DFT results

Formula & Space group & Case & Functional & Remark & Result \\
\hline
pristine IrO2(110) surface & - & etch step *OH + *OH → *O + H2O(g) (H2O forming from OH and a neighbouring OH; once the site has reacted with 2 HF), cell area 1.20 nm² & r2SCAN+rVV10 & not checked against measurements; other bonds change too; the initial surface may have a lower form & energy of reaction to the adsorbed products, desorption energy not included 1.25 eV \\
the reaction Al(CH3)2Cl* → Al(CH3)2* + Cl* on Al-terminated RuAl(100) precovered with 1.9 tmm per nm² & - & 1.07 nm² cell, tmm: trimethylenemethane & harmonic transition-state theory on rev-vdW-DF2 & this method missed its lab check on clean surfaces' barriers; the barrier may be too high, as the path starts above the reactants' lowest state; the program warned about an electronic state; may be too fast, as any rise to the separated fragments isn't counted & 200 °C forward rate constant, log10(k/s⁻¹) 4.0; 300 °C forward rate constant, log10(k/s⁻¹) 5.4; 400 °C forward rate constant, log10(k/s⁻¹) 6.4; log10(sr) at 300 °C, with sr the reactive sticking coefficient without blocking by the layer 0.0 \\
amorphous Ga-Zn oxide (Ga:Zn = 2:1) & - & O atom (neighbours Ga at 1.83 Å (which has 4 O), Ga at 1.86 Å (4 O), Zn at 1.89 Å (4 O)), defect-free, quenched sample 5, 1 eV broadening, energy scale calibrated to ZnO's measured peak & r2SCAN with a full core hole & not checked against measurements; a learned potential made the glass & peak absorption cross section at the oxygen K edge (1st peak out of 3) 1.33 Mb; oxygen K-edge photoabsorption cross section at peak 2 of 3 1.28 Mb; O K-edge absorption cross section at the 3rd of 3 peaks 0.46 Mb \\
splitting of Si(OH)3–CH3 (a cluster mimicking low-k organosilica) at the Si–C bond by HF under aqueous conditions & - & with 2 extra explicit water molecules and 1 M etchant, via an associative route & PBE0-D3(BJ)/SMD//B3LYP-D4 & this method missed its lab check & Gibbs free energy of activation ΔG‡ at 25 °C for the greatest climb from the reactants or any previously reached minimum 165.8 kJ/mol; log10 of the per-bond transition state theory rate in s⁻¹ at 25 °C in 1 M etchant -16.3 \\
HfO2 & Pca21 & C on O's site next to F on O's site, charge +1, at a 3-fold site of O, C1 symmetry, local vibrational mode: the only one, an asymmetric Hf-C-Hf stretch & DFT (r2SCAN) & the structure may be metastable in r2SCAN; may lie within the host's longitudinal optical band & KE(defect C)/KE(mode) 0.78; fraction of the mode's kinetic energy on one O atom 1.63 Å from the defect C atom 0.04 \\
C_i near the SiO2/4H-SiC interface, polar (0001) and (000-1) faces & - & 2.1 Å into the amorphous SiO2 from interface 1, the Si face, (0001), of 4H-SiC against SiO2, bonded to 1 O at charge +2, bonded to 1 H + 1 O + 1 Si at charge -1 & hybrid DFT (HSE06) & one site in one model; its rebonding leaves an atom further out short of a bond; the defect moves or rebonds away from this site; its depth differs with its charge; this method missed its lab check; includes rebonding & offset ΔQ of the potential energy minima in the configuration coordinate diagram, +2/0 15.3 amu^½ Å \\
an O vacancy with added 2 F near the interface of amorphous HfO2 on amorphous SiO2 (model 2) & - & 0.3 Å into the amorphous HfO2 from interface 1 & hybrid DFT (HSE06) & one site in one model & net spin polarization N↑ − N↓ in charge state 0 0.00 μ_B \\
distorted cubic TaN(100) without adsorbates & - & C atom (bonded to 3 C) of intact adsorbed Pt(MeCp)Me3, at a coverage of 0.65/nm² & r2SCAN ΔSCF on r2SCAN+rVV10 geometries & not checked against measurements; the thin slab distorts; the surface is metastable, as it has a lower form; partly dissociated, with a bond stretched by over 18%; the slab is probably too thin, so it may be 0.4 eV off & core-level C 1s binding-energy shift (relative to C bonded to 3 C and Pt in gaseous Pt(MeCp)Me3, after adding the adsorbate-free surface's work function) -2.61 eV; initial-state part of the C 1s shift (relative to C bonded to 3 C and Pt in gaseous Pt(MeCp)Me3, after adding the adsorbate-free surface's work function) -0.79 eV; final-state (screening) part of the C 1s shift (relative to C bonded to 3 C and Pt in gaseous Pt(MeCp)Me3, after adding the adsorbate-free surface's work function) -1.82 eV \\
monoclinic ZrO2 & P21/c & Cl on O's site next to Nb on Zr's site, charge -1, spin 1/2, on the O site with 3 Zr at a mean 2.09 Å, about C1 symmetry, nucleus: Nb with 6 O at 2.12 to 2.34 Å and 1 Cl at 2.39 Å, part of the defect and with the most spin & PBEsol on HSE06 geometries & transition-metal guests' couplings missed their lab check; much of the isotropic part may be the PAW potential's error; the PAW potential put a test molecule's isotropic part far off; the orbital term is left out, and may be large & ⁹³Nb isotropic hyperfine coupling constant -148 MHz \\
indium(III) phosphide & F-43m & ordered alloy with Ga substituting for 1 of 4 In atoms, modeled as electrically neutral In3GaP4 in a P-43m cell & DFT (r2SCAN) & good to about 1 Å³ & volume change per Ga atom relative to the pure host -11.7 Å^3 \\
reaction Mo((CH3)3CN)2(N(CH3)2)2* → Mo((CH3)3CN)(N(CH3)2)2* + (CH3)3CN* on Mo(321) precovered with 5.4 CO per nm² & - & A = 1.67 nm² & RPBE//rev-vdW-DF2 & the barrier may be far too high, as the path may not begin at the reactant's lowest pose; the layer rearranges into a higher form than its reference, and a lower one may exist; the clean surface's value is doubtful & change in transition-state energy from the clean surface, with both energies relative to the gas 2.57 eV \\
amorphous In-Ga mixed oxide with a molar In-to-Ga ratio of 1:5 & - & O atom (bonded to 1 In and 2 Ga; 2.40 Å from the defect) at an O vacancy holding one H (charge -1; as H on metal; the missing O was bonded to 1 In and 2 Ga; nearest metals Ga at 1.6 Å, In at 1.7 Å, Ga at 2.2 Å, Ga at 3.3 Å and In at 3.4 Å) & LAK on r2SCAN geometries & such values missed their lab check; a learned potential made the glass; metals trap two of the electrons, and in HSE06 such forms are almost never as stable as charge +1; includes a lasting rearrangement of the glass & nuclear quadrupole coupling constant C_Q of ¹⁷O 5.54 MHz \\
bixbyite yttria & - & N_O–Ge_Y, charge +3, C1 symmetry, local vibrational mode: the highest of 2, mainly a stretch of O-N & DFT (r2SCAN) & its lab check passed, but had no case like this & harmonic wavenumber ν̃ 1078 1/cm; localised-mode wavenumber in the harmonic approximation for ¹⁵N rather than ¹⁴N on the defect's N site 1060 1/cm; harmonic frequency ω with an O atom 1.37 Å away from the defect's N labeled as ¹⁸O instead of ¹⁶O 1049 1/cm \\
amorphous indium gallium zinc oxide with an atomic ratio of In:Ga:Zn = 2:1:3 & - & O atom (bonded to 3 In at 2.08 to 2.14 Å), quenched, defect-free, sample ID 4 & LAK on r2SCAN geometries & such values missed their lab check; a learned potential made the glass & nuclear quadrupole coupling constant C_Q of ¹⁷O 4.97 MHz \\
As substituted for Si at the coincidence interface of tetragonal MoSi2(110) and the Ru(0001) surface & - & A = 1.24 nm² per solute, coincidence lattice of 7:19 surface meshes, azimuthal rotation 4.2°, Ru strained by 1.6% and 1.3% & DFT-PBEsol & the same calculation in r2SCAN missed its lab check; an idealized interface, with no sites tried inside the Ru; the conductor would break within itself first & Rice-Wang ΔW_sep per solute, solute retained on the cleaved MoSi2 surface (< 0 embrittling) -0.42 eV \\
CH3 on Al/Cu-terminated η2-CuAl(001) (axis setting b < c < a) & - & - & optB88-vdW//rev-vdW-DF2 & the same calculation in rev-vdW-DF2 missed its lab check & adsorption energy ΔE_ads (exothermic negative) -2.50 eV; formation energy (reference species: CH4(g), H2(g)) -0.08 eV \\
S_Al substitutional defect at the coincidence interface between RuAl(110) and O-terminated SiO2(0001) (α-quartz) & - & A = 1.26 nm² per solute, coincidence lattice of 10:6 surface meshes, azimuthal rotation 0°, SiO2 strained by 1.1% and -1% & DFT-PBEsol & not checked against measurements; an idealized interface, with no sites tried inside the SiO2; the partner has distorted; the interface was relaxed in a higher electronic state; the solute relaxes over 1 Å off that site & E_seg at the most stable segregation site, relative to a substitutional site in bulk RuAl (negative if bound) -1.06 eV \\
3-atom Nb cluster on hydroxylated α-Al2O3(0001), with 15.3 bridging OH per nm² & - & minimum-energy configuration found, non-reacted with the surface & rev-vdW-DF2 & the same calculation in r2SCAN+rVV10 missed its lab check; may include a change of the surface itself; rests on an intact structure that is metastable against reacting with the surface; the program warned about an electronic state & binding energy per atom relative to free atoms (positive = bound) 3.94 eV \\
cubic diamond (Fd-3m) with 0.781% substitution of C by Bi (dopant density 1.4×10²¹ cm⁻³) & - & neutral dopants in a periodic supercell, undoped r2SCAN lattice parameters, without SOC & LAK on r2SCAN geometries & not checked against measurements; its carriers are neither clearly free nor bound & mean energy of the majority-spin Bi s level in the conduction band (above the valence band edge) 4.48 eV; bottom of the majority-spin Bi s level in the conduction band (above the valence band edge) 4.11 eV; top of the majority-spin Bi s level in the conduction band (above the valence band edge) 4.64 eV; filling of the majority-spin Bi s level in the conduction band 52 %; share on Bi of the majority-spin Bi s level in the conduction band 33 % \\
cubic zinc sulphide & - & H_i–Ag_Zn, charge 0, atom: Ag with 1 H at 2.01 Å and 3 S at 2.42 Å, part of the defect & HSE06 ΔSCF on r2SCAN geometries & such values missed their lab check, which had only other elements & ΔEB(Ag 3d) relative to Ag_Zn (q = -1) 1.28 eV \\
amorphous Ga-Zn mixed oxide with a molar Ga-to-Zn ratio of 5:1 & - & O atom (neighbours Ga at 1.82 Å (which has 4 O), Ga at 1.84 Å (4 O), Ga at 1.98 Å (5 O)), quenched sample no. 1, free of defects, convolved with a 1 eV broadening function, energies calibrated on the observed peak of ZnO & LAK with a full core hole on r2SCAN geometries & such values missed their lab check; a learned potential made the glass & O K-edge XANES onset energy at σ = 0.25 Mb 532.88 eV; O K-edge XAS centroid (528–548 eV) 539.06 eV; O K-edge XAS peak position (1st of 4 peaks) 534.4 eV; energy position of oxygen K-edge XANES peak 2 of 4 536.1 eV; oxygen K-edge NEXAFS peak position (3rd peak out of 4) 537.6 eV; O K-edge XAS peak position (4th of 4 peaks) 541.2 eV \\
InGaZnO4 (amorphous, low density, 5.53 g/cm³) & - & O atom (bonded to 2 In, 1 Ga and 1 Zn; 3.23 Å from the defect) at an O vacancy with one H 4.3 Å away (charge +1; as H on metal; the missing O was bonded to 3 Ga and 1 Zn; the metals nearest to the vacant site are Ga at 2.1 Å, Zn at 2.2 Å, Ga at 2.4 Å, Ga at 2.5 Å and Ga at 3.1 Å) & DFT (r2SCAN) & not checked against measurements; a learned potential made the glass; the structure isn't a minimum in HSE06; without the cell's charged background, about 0.2 eV higher per unit of positive charge; with the core hole its sign may differ & initial-state oxygen 1s core-electron binding energy minus its mean value in the film without defects 0.44 eV; change in the atom's initial-state O 1s binding energy on introducing the defect 0.26 eV \\
OH/H-terminated AlN(10-10) (one OH on each top-layer Al, one H on each top-layer N) & - & Cl atom (bonded to Mo; one of 2 alike) of intact adsorbed MoO2Cl2, at a coverage of 1.08/nm² & HSE06 ΔSCF on r2SCAN+rVV10 geometries & its lab check passed, but had no case like this; the surface is metastable, as it has a lower form & Cl 2p3/2 core ionization energy (relative to the vacuum level of the surface with no adsorbate, calibrated using one experimental peak) 203.48 eV \\
the aqueous cleavage of the Si-Ge bond of Si(GeH3)2(OH)-GeH3 (a cluster model of SiGe) by HF2⁻ with NH4⁺ & - & 3 further explicit waters, etchant at 1 mol/L, its parts already together, associative path & LC-ωPBE-D3(BJ)/SMD//B3LYP-D4 & this method missed its lab check; ωB97M-V's barriers for Ge and SiGe are far above those from measured etch rates & Gibbs free energy of activation ΔG‡ at 25 °C for the greatest climb from the reactants or any previously reached minimum 83.4 kJ/mol; common logarithm of the transition-state theory (TST) rate per bond per second with 1 molar pre-associated etchant at 25 °C -1.8 \\